First-principles data

| Compound | Symmetry | Case | Method | Result |
|---|---|---|---|---|
| CuSbO3F | P-1 | temperature: 300 K | DFT (r2SCAN) | median speed of heat-carrying phonons along the lowest-κ direction 1.6 km/s; median phonon scattering time for heat-carrying modes in the direction of poorest heat conduction 12 ps |
| CuWO4 | P-1 | temperature: 300 K | DFT (r2SCAN) | median speed of heat-carrying phonons along the lowest-κ direction 1.5 km/s; median phonon scattering time for heat-carrying modes in the direction of poorest heat conduction 9.6 ps |
| KLaP2S6 | P21/c | temperature: 300 K | DFT (r2SCAN) | median velocity of phonons carrying heat along the best-conducting direction 2.0 km/s; median τ_ph (heat carriers, highest-κ direction) 8.2 ps |
| Sc3AsTe3 | P63/m | temperature: 300 K | r²SCAN+rVV10 | median velocity of phonons carrying heat along the best-conducting direction 1.5 km/s; median τ_ph (heat carriers, highest-κ direction) 12 ps |
| TbBi2O4Br | P4/mmm | at 600 K | DFT (r2SCAN) | median speed of heat-carrying phonons along the lowest-κ direction 1.6 km/s; median phonon scattering time for heat-carrying modes in the direction of poorest heat conduction 21 ps |
| ZnWN2 | P63mc | temperature: 300 K | DFT (r2SCAN) | median velocity of phonons carrying heat along the best-conducting direction 2.7 km/s; median τ_ph (heat carriers, highest-κ direction) 11 ps |
| CaLu2O4 | Pnma | temperature: 300 K | DFT (r2SCAN) | median velocity of phonons carrying heat along the best-conducting direction 2.1 km/s; median τ_ph (heat carriers, highest-κ direction) 3.2 ps |
| BaYCuCoO5 | P4mm | temperature: 600 K | r²SCAN+U | median velocity of phonons carrying heat along the best-conducting direction 2.5 km/s; median τ_ph (heat carriers, highest-κ direction) 1.8 ps |
| Mn2Se3S | Pm | temperature: 600 K | r²SCAN+rVV10 | median speed of heat-carrying phonons along the lowest-κ direction 0.88 km/s; median phonon scattering time for heat-carrying modes in the direction of poorest heat conduction 15 ps |
| Ba3Hf2O5S2 | I4/mmm | temperature: 600 K | DFT (r2SCAN) | median speed of heat-carrying phonons along the lowest-κ direction 2.3 km/s; median phonon scattering time for heat-carrying modes in the direction of poorest heat conduction 20 ps |
| WMo3Te2Se2S4 | P3m1 | temperature: 600 K | r²SCAN+rVV10 | median speed of heat-carrying phonons along the lowest-κ direction 1.4 km/s; median phonon scattering time for heat-carrying modes in the direction of poorest heat conduction 54 ps |
| La2MnZnAs2O2 | P-4m2 | at 600 K | DFT (r2SCAN) | median velocity of phonons carrying heat along the best-conducting direction 1.8 km/s; median τ_ph (heat carriers, highest-κ direction) 5.7 ps |
| PdSnSe3 | C2/m | temperature: 600 K | r²SCAN+rVV10 | median velocity of phonons carrying heat along the best-conducting direction 2.0 km/s; median τ_ph (heat carriers, highest-κ direction) 5.7 ps |
| Gd2Hf2O5S2 | I4/mmm | temperature: 300 K | DFT (r2SCAN) | median speed of heat-carrying phonons along the lowest-κ direction 1.9 km/s; median phonon scattering time for heat-carrying modes in the direction of poorest heat conduction 47 ps |
| MgHgSe2 | Cm | temperature: 300 K | r²SCAN+rVV10 | median speed of heat-carrying phonons along the lowest-κ direction 1.1 km/s; median phonon scattering time for heat-carrying modes in the direction of poorest heat conduction 13 ps |
| MnCr2S4 | C2/m | temperature: 600 K | DFT (r2SCAN) | median velocity of phonons carrying heat along the best-conducting direction 2.2 km/s; median τ_ph (heat carriers, highest-κ direction) 2.3 ps |